Ge<sub>2</sub>SiN<sub>4</sub> [#6], +3.6% shear strain between [001] and [010] by DFT (PBEsol) (remark: doubtful) → m<sub>h</sub>* (harmonic average over directions) 5.894 m_0
monoclinic RbTaO3 [C2/m], +3.6% uniaxial strain along [010] by mBJ → calculated direct band gap 4.845 eV